According to DFT-PBEsol, Si3GeN4SeO (space group #1) (+1.5% biaxial strain in (100), no Poisson relaxation) (remark: doubtful) has a hole effective mass m_h* harmonically averaged over directions of 3.326 mₑ.
At the Tersoff (force field) level, Ge7Si (space group #156) (+0.5% equibiaxial strain in (0001)) shows a V/N of 22 Å³/atom.
At the PBE+D3 level, Sn2GeSi (space group P-4m2) (at 4.5 GPa) shows a V/N of 27 Å³/atom.
At the DFT-r2SCAN level, Si3As4 (space group #220) shows an electronic DOS in a window of about ±0.4 eV centered on the Fermi energy of 0.237 states/eV per atom.